Simulation summary

[r²SCAN] YPSe [P21/m]: elastic modulus c11 = 148 GPa, elastic modulus c12 = 47.0 GPa, elastic modulus c13 = 54.5 GPa, elastic modulus c22 = 167 GPa, elastic modulus c23 = 47.2 GPa, elastic modulus c33 = 123 GPa
[r²SCAN] NbMnB3 [Cmcm]: abs(CQ) for Mn = 26.6 MHz, highest NQR transition frequency for Mn = 7.86 MHz